1. Mn3Co5 (#25): OFR2 (remark: doubtful) net moment 0.28 μB/atom
2. Co3Pd2Si5 (#123), lattice parameters set to Co3Ni2Si5 values: PET-OMat-S (machine-learned potential) elastic constant C44 74.00 GPa, Poisson's ratio (Hill average) 0.419, longitudinal speed of sound in a polycrystal 6.718 km/s, transverse speed of sound in a polycrystal 2.502 km/s, elastic Debye temperature 380.9 K